{"formula": "Pd-doped Σ3 (112)[1-10] symmetric tilt grain boundary in bcc Mo", "case": "area per solute atom of 0.73 nm²", "xc": "r2SCAN", "remark": "not checked against measurements", "free-surface segregation energy from a substitutional site in bulk Mo (negative if bound) (solute left where the cleavage finds it) [eV]": -1.40}